First-principles data

## KSe [P-62m]
r²SCAN results
net magnetic moment: 0.00 μB per atom